Computed values

[DFT (r2SCAN)] CeSF in P4/nmm: density of electronic states g(E) within roughly 0.2 eV on either side of the Fermi level = 1.677 states/eV per atom, spin polarization near EF = 99.78 %, maximum spin magnetic moment on a single atom = 0.948 μ_B
[PBEsol+D3(BJ)] Al₈P₅BiAs₂ in Pm, no. 6 (remark: doubtful: it includes the strain energy of another functional's geometry): energy relative to the composition-weighted average of Al₈P₅As₃ and Al₈P₅Bi₃ in their Pm forms = 8.343 meV atom⁻¹
[HSE12s] calcium oxide (CaO₃), slab model of the (010) surface, about 9 Å thick, with S for the outermost O: theoretical minimum direct energy gap = 4.133 eV
[DFT (PBEsol)] intermetallic PdTl₂(101) slab in I4/mcm, no. 140, 6.5 Å film: work function Φ = 4.02 eV
[hybrid DFT (HSE06)] nickel silver fluoride (NiAgF₂) in R3̄m, no. 166, (112̄0) surface, 7.3 Å film (remark: doubtful: it includes the strain energy of another functional's geometry): surface energy γ = 0.62 J/m^2
[TM] intermetallic Ta₂Co in I4/mcm, no. 140: density of electronic states g(E) within roughly 0.4 eV on either side of the Fermi level = 0.919 states/eV per atom
[DFT (r2SCAN)] Mo2C in P-31m, B substituting for C (site 1 of 2), 1 in 9: a = 5.234 angstrom, unit cell dimension c = 4.747 angstrom, doped-site bond distance d_avg, averaged over the 6 nearest neighbours = 2.137 angstrom, per-atom volume change ΔV/V0 = 0.592 %
[DFT (PBEsol)] cadmium vanadium oxide (CdVO₃) in Pnma, no. 62: theoretical E_gap = 0.19 eV